r²SCAN+rVV10 predicts that tetragonal CdSnP2(110) grown on orthorhombic Ag2SeO4(011) has a work of separation of 1.09 J/m², a shortest distance across of 2.13 Å and an interface dipole of -0.129 eV. r²SCAN+rVV10 predicts that monoclinic CuAl(001) grown on α-Pt2Si(100) has a work of separation of 3.01 J/m², a shortest distance across of 2.41 Å and a contact potential of -1.39 eV. r²SCAN+rVV10 with HSE06 band edges predicts that cubic SiGe(110)/scheelite-type SrZnF4(001) has a valence offset (film less substrate) of 5.89 eV and a conduction offset (film less substrate) of -0.761 eV. r²SCAN+rVV10 predicts that Nb(110) on LaOBr(001) (matlockite structure) has a spacing of 2.30 Å.